Simulation summary

- HfNbMnFe (#99): DFT-r2SCAN density of states at the Fermi energy 0.27 per eV per atom
- Y$_{2}$NbPt$_{3}$Si$_{4}$ (#115): DFT-r2SCAN density of states at the Fermi energy 0.33 per eV per atom
- Na$_{3}$Mn$_{2}$Te$_{4}$ (#15): r2SCAN+rVV10 density of states at the Fermi energy 0.10 per eV per atom
- Sn$_{5}$AsTe$_{4}$ (#139): r2SCAN+rVV10 density of states at the Fermi energy 0.37 per eV per atom
- ordered Sc$_{1.5}$Al$_{0.5}$N (#194): DFT-r2SCAN density of states at the Fermi energy 0.35 per eV per atom
- SrPd$_{2}$Sn$_{2}$ (#139): DFT-r2SCAN density of states at the Fermi energy 0.52 per eV per atom
- CrTi2Te6 (P-3m1): r2SCAN+rVV10 density of states at the Fermi energy 0.41 per eV per atom
- CrPd15In4 (P4/mmm): DFT-r2SCAN density of states at the Fermi energy 0.74 per eV per atom